First-principles data

Calculations on WSeS (P-6m2, hexagonal) with r2SCAN (remark: or more) yield an electron mass in the heaviest direction of 50 mₑ.
With HSE06, we obtain for the cesium potassium arsenide CsK2As (Fm-3m, cubic) a computed least direct gap of 1.73 eV.
With r2SCAN, we obtain for MgSiS4 (C2/m, monoclinic) a formation energy of -0.87 eV per atom.
With PBEsol, we obtain for Ni2Zn3 (I4/mmm) a phonon-limited resistivity at 300 K along the best direction of 4.16 μΩ cm, a ratio of the highest to the lowest resistivity by direction of 1.61 and a resistivity at 300 K of a square wire 8 nm wide of 14.7 μΩ cm.